trigonal BiMnInO6 in P-31c; r2SCAN+U; elastic tensor component C11: 307 GPa; elastic tensor component C12: 143 GPa; elastic tensor component C13: 113 GPa; elastic tensor component C33: 189 GPa; elastic tensor component C44: 78.3 GPa; elastic tensor component C15: 1.0 GPa
monoclinic Ag4Au3In2 in C2/m; r²SCAN; elastic tensor component C11: 123 GPa; elastic tensor component C12: 97.4 GPa; elastic tensor component C13: 85.5 GPa; elastic tensor component C22: 126 GPa; elastic tensor component C23: 108 GPa; elastic tensor component C33: 139 GPa
monoclinic C17H18O2 in P2_1; r2SCAN+rVV10; elastic tensor component C44: 3.2 GPa; elastic tensor component C55: 5.4 GPa; elastic tensor component C66: 9.2 GPa; elastic tensor component C15: 0.4 GPa; elastic tensor component C25: 1.5 GPa; elastic tensor component C35: -3.2 GPa
tetragonal ZrTi2Ga4 in I4/mmm; r²SCAN; elastic tensor component C11: 231 GPa; elastic tensor component C12: 102 GPa; elastic tensor component C13: 64.6 GPa; elastic tensor component C33: 200 GPa; elastic tensor component C44: 62.3 GPa; elastic tensor component C66: 126 GPa
triclinic C28H24CoN4O10 in P-1; r2SCAN+rVV10; elastic tensor component C45: 3.8 GPa; elastic tensor component C46: -2.5 GPa; elastic tensor component C56: 0.5 GPa
monoclinic Cu2Nb8O21 in C2/m; r²SCAN; elastic tensor component C46: -1.6 GPa
orthorhombic YReB4 in Pbam; r²SCAN; elastic tensor component C44: 197 GPa; elastic tensor component C55: 200 GPa; elastic tensor component C66: 224 GPa
tetragonal TiRhIrSn in I-4m2; r²SCAN; elastic tensor component C11: 303 GPa; elastic tensor component C12: 187 GPa; elastic tensor component C13: 159 GPa; elastic tensor component C33: 366 GPa; elastic tensor component C44: 86.6 GPa; elastic tensor component C66: 160 GPa
orthorhombic CaPdBi in Pnma; r²SCAN; elastic tensor component C44: 28.9 GPa; elastic tensor component C55: 26.3 GPa; elastic tensor component C66: 22.6 GPa
monoclinic PdCu2Au6 in C2/m; r²SCAN; elastic tensor component C11: 206 GPa; elastic tensor component C12: 141 GPa; elastic tensor component C13: 131 GPa; elastic tensor component C22: 191 GPa; elastic tensor component C23: 156 GPa; elastic tensor component C33: 182 GPa
monoclinic AgAuTeS3 in P2_1/m; r²SCAN; elastic tensor component C46: 7.7 GPa
La2Ag2Ga3 in C2/m; r²SCAN; elastic tensor component C11: 114 GPa; elastic tensor component C12: 52.8 GPa; elastic tensor component C13: 47.0 GPa; elastic tensor component C22: 126 GPa; elastic tensor component C23: 38.2 GPa; elastic tensor component C33: 102 GPa
NdP in Fm-3m; r²SCAN; elastic tensor component C11: 194 GPa; elastic tensor component C12: 26.8 GPa; elastic tensor component C44: 43.2 GPa
monoclinic calcium thiosilicate in P2_1; r²SCAN; elastic tensor component C44: 21.0 GPa; elastic tensor component C55: 27.5 GPa; elastic tensor component C66: 22.0 GPa; elastic tensor component C15: -8.4 GPa; elastic tensor component C25: 1.6 GPa; elastic tensor component C35: -0.6 GPa
monoclinic Mg2Se3O8 in C2/c; r²SCAN; elastic tensor component C44: 27.7 GPa; elastic tensor component C55: 39.5 GPa; elastic tensor component C66: 16.2 GPa; elastic tensor component C15: -2.0 GPa; elastic tensor component C25: 4.8 GPa; elastic tensor component C35: -12.4 GPa
monoclinic C10H11NO2 in P2_1; r2SCAN+rVV10; elastic tensor component C11: 18.9 GPa; elastic tensor component C12: 9.1 GPa; elastic tensor component C13: 11.5 GPa; elastic tensor component C22: 22.4 GPa; elastic tensor component C23: 10.3 GPa; elastic tensor component C33: 20.2 GPa
orthorhombic Zr2TaNbGe2 in Immm; r²SCAN; elastic tensor component C11: 209 GPa; elastic tensor component C12: 166 GPa; elastic tensor component C13: 80.5 GPa; elastic tensor component C22: 206 GPa; elastic tensor component C23: 86.6 GPa; elastic tensor component C33: 311 GPa
monoclinic AgAuS in P2_1/m; r2SCAN+rVV10; elastic tensor component C44: 38.8 GPa; elastic tensor component C55: 9.4 GPa; elastic tensor component C66: 4.0 GPa; elastic tensor component C15: 0.5 GPa; elastic tensor component C25: -4.8 GPa; elastic tensor component C35: 14.5 GPa
tetragonal Sc3ZrAg2 in P4/mmm; r²SCAN; elastic tensor component C11: 130 GPa; elastic tensor component C12: 51.0 GPa; elastic tensor component C13: 65.1 GPa; elastic tensor component C33: 110 GPa; elastic tensor component C44: 49.9 GPa; elastic tensor component C66: 34.4 GPa
GaPO3S in P1; r²SCAN; elastic tensor component C45: 4.0 GPa; elastic tensor component C46: -1.3 GPa; elastic tensor component C56: 7.4 GPa
monoclinic BiAsSe3 in P2_1/m; r2SCAN+rVV10 (remark: elastically unstable); elastic tensor component C46: -2.0 GPa
hexagonal zirconium dialuminide in P6_3/mmc; r²SCAN; elastic tensor component C11: 257 GPa; elastic tensor component C12: 47.6 GPa; elastic tensor component C13: 63.5 GPa; elastic tensor component C33: 233 GPa; elastic tensor component C44: 101 GPa
orthorhombic Sr3Ga3Ge2 in Cmcm; r²SCAN; elastic tensor component C11: 97.6 GPa; elastic tensor component C12: 23.4 GPa; elastic tensor component C13: 28.3 GPa; elastic tensor component C22: 80.7 GPa; elastic tensor component C23: 25.2 GPa; elastic tensor component C33: 72.0 GPa
Y3Ga8 in C2/m; r²SCAN; elastic tensor component C44: 58.4 GPa; elastic tensor component C55: 55.1 GPa; elastic tensor component C66: 59.1 GPa; elastic tensor component C15: -4.9 GPa; elastic tensor component C25: -3.0 GPa; elastic tensor component C35: -7.6 GPa
tetragonal Ag2CuAl in P4mm; r²SCAN; elastic tensor component C11: 148 GPa; elastic tensor component C12: 101 GPa; elastic tensor component C13: 109 GPa; elastic tensor component C33: 126 GPa; elastic tensor component C44: 68.7 GPa; elastic tensor component C66: 64.8 GPa
rhombohedral V2Co3Zn2 in R-3m; r²SCAN; elastic tensor component C11: 285 GPa; elastic tensor component C12: 111 GPa; elastic tensor component C13: 108 GPa; elastic tensor component C33: 262 GPa; elastic tensor component C44: 48.8 GPa; elastic tensor component C14: 10.7 GPa
C12H6N2O4Pb in Pmn21; r2SCAN+rVV10; elastic tensor component C44: 11.3 GPa; elastic tensor component C55: 16.7 GPa; elastic tensor component C66: 2.7 GPa
monoclinic ScTa2S6 in C2/m; r2SCAN+rVV10; elastic tensor component C46: 22.6 GPa
monoclinic Tl2B2Se7 in C2/c; r2SCAN+rVV10; elastic tensor component C46: 0.7 GPa
ZnInAlSe4 in I-4; r2SCAN+rVV10; elastic tensor component C11: 63.4 GPa; elastic tensor component C12: 38.6 GPa; elastic tensor component C13: 32.1 GPa; elastic tensor component C33: 62.1 GPa; elastic tensor component C44: 32.4 GPa; elastic tensor component C66: 39.2 GPa
triclinic Na4ZnP6O18·6H2O in P-1; r²SCAN; elastic tensor component C11: 58.9 GPa; elastic tensor component C12: 18.8 GPa; elastic tensor component C13: 18.0 GPa; elastic tensor component C22: 66.8 GPa; elastic tensor component C23: 21.1 GPa; elastic tensor component C33: 56.2 GPa
Mg6ZrO8 in Fm-3m; r²SCAN; elastic tensor component C11: 228 GPa; elastic tensor component C12: 90.8 GPa; elastic tensor component C44: 124 GPa